Al4PAs3 [P3m1, No. 156] by DFT (PBE) → enthalpy of formation -0.52 eV atom⁻¹
CuCo2Te4 [Fd-3m, No. 227] by DFT (PBEsol) (remark: doubtful: it includes the strain energy of another functional's geometry) → enthalpy of formation -0.14 eV atom⁻¹